mBEEF predicts that Ni4GaGe3 in Im-3m has a volume of 12.2 Å³ per atom.
LDA predicts that the scandium zirconium tin nitride ScZrSnN in #187 has a DOS within ~0.2 eV of EF of 0.367 states/eV per atom.
B1WC predicts that the magnesium zinc cadmium telluride Mg2ZnCdTe4 in #6 has a calculated smallest valence-to-conduction band gap at the same k-point of 2.369 eV.
PBEsol predicts that intermetallic Ta2WNb2 in #107 has a lowest optical phonon frequency at Γ (imaginary shown as negative) of 67.29 cm^-1, a 300 K lattice-scattering resistivity in the basal plane of 11.73 uOhm cm, a phonon resistivity ρph parallel to c at T = 300 K of 14.99 uOhm cm, an electron-phonon coupling parameter of 0.750 and a mean free path le of conduction electrons at 300 K of 4.611 nm.
r2SCAN gives the barium silver oxide Ba2AgO4 in #139 (remark: doubtful) a phonon resistivity ρph parallel to c at T = 300 K of 8041 uOhm cm.
HSE12 gives intermetallic Nb3Ru2Mo4 in #164 a calculated band gap of 0.00 eV.
SCAN gives B2 RuAl in Pm-3m a DOS within ~0.4 eV of EF of 0.736 states/eV per atom.
r2SCAN gives Al3NiPt4 in I4/mmm a DOS within ~0.4 eV of EF of 0.404 states/eV per atom and a highest zone-center phonon frequency of the computed cell of 350.4 cm^-1.
PBEsol predicts that HfTiAl6 in P4/mmm has a lowest optical phonon frequency at Γ (imaginary shown as negative) of 136.7 cm^-1, a 300 K lattice-scattering resistivity in the basal plane of 10.03 uOhm cm, a phonon resistivity ρph parallel to c at T = 300 K of 10.25 uOhm cm, an electron-phonon coupling parameter of 0.359 and a mean free path le of conduction electrons at 300 K of 9.552 nm.
GFN1-xTB (tight binding) predicts that Ge4Si in C2/m has a volume of 23.9 Å³ per atom.
PBEsol gives the potassium barium strontium iodide K2BaSrI6 in #12 a polycrystalline longitudinal elastic wave velocity vl of 2.237 km/s, a transverse acoustic velocity vT in polycrystalline form of 1.123 km/s and a Debye temperature from elastic constants of 106.1 K.
PBEsol gives intermetallic NiPt5Fe2 in #139 (biaxially strained by -1.2% in the (001) plane) a magnetic moment per atom of 1.09 μB per atom.
WC gives the zinc titanium oxide Zn6TiO8 in #225 (uniaxially strained by +1.5% along [111]) a calculated smallest valence-to-conduction band gap at the same k-point of 1.574 eV.
HSE06 predicts that CsYIn2BrCl5 in P1 has a formation enthalpy of -1.76 eV/atom.
PET-MAD-S 1.6+D3(BJ) (machine-learned potential) gives the calcium zinc phosphide CaZnP in #12 a G_Hill of 30.27 GPa, a VRH-averaged elastic modulus E of 77.95 GPa, a Hill-averaged Poisson ratio of 0.288, a polycrystalline longitudinal elastic wave velocity vl of 5.269 km/s, a transverse acoustic velocity vT in polycrystalline form of 2.877 km/s and a Debye temperature from elastic constants of 348.2 K.
WC predicts that intermetallic CoAu2In2 in #156 has a magnetic moment per atom of 0.21 μB per atom.
DD-RSH-CAM gives SiSnO4 in Cmmm a calculated smallest valence-to-conduction band gap at the same k-point of 5.864 eV.
r2SCAN gives Be2SbN3 in #36 (remark: without LO-TO splitting) a top zone-centre optical mode of 770 cm^-1.
r2SCAN gives Cd2Hg3STe4 in #8 (uniaxially strained by -0.8% along [010]) a volume of 33.2 Å³ per atom.
GFN1-xTB (tight binding) gives B3AlP3As in Amm2 (at 3 GPa) a DOS within ~0.2 eV of EF of 0.007 states/eV per atom.
LDA predicts that KHBr2 in C2/c has a me* of 0.38 m_0.
LC-ωPBE predicts that the calcium tin titanium oxide CaSnTi2O6 in #38 has a calculated smallest valence-to-conduction band gap at the same k-point of 7.960 eV.
PBEsol+SOC predicts that Fe2CoB2 in P2/m has a magnetic moment per atom of 0.97 μB per atom.
r2SCAN gives Rb2TeS2 in #36 (biaxially strained by +2% in the (001) plane) a volume of 33.9 Å³ per atom.
r2SCAN predicts that the scandium palladium phosphide ScPdP in #216 has a formation enthalpy of -1.15 eV/atom.
LDA (VWN) gives RbF2 in I4/mmm a DOS within ~0.2 eV of EF of 1.364 states/eV per atom and a ⟨vF⟩ of 1.273 10⁵ m/s.
HSE12 predicts that Ta2Nb2S7Se in #156 has a DOS within ~0.4 eV of EF of 0.405 states/eV per atom.
MS0 predicts that In3Ga3SSe5 in #8 (remark: doubtful: it includes the strain energy of another functional's geometry) has a formation enthalpy of -0.54 eV/atom.
LDA gives the rubidium lithium oxide RbLiO in #216 (remark: without LO-TO splitting) a top zone-centre optical mode of 286 cm^-1.
optB86b-vdW predicts that PbZnSSe in #156 has a hole effective mass (harmonic mean over directions) of 0.820 m_0.
r2SCAN predicts that CdScAsSe in #160 has a ⟨ε∞⟩ of 7.099, a static refractive index n(0) averaged over directions of 2.664 and a double refraction (ne − no) of 0.131.
HSE12s gives Ti2Mo2S5Te3 in P3m1 (+2.25% uniaxial strain along [1-100], other dimensions held) a calculated band gap of 0.00 eV.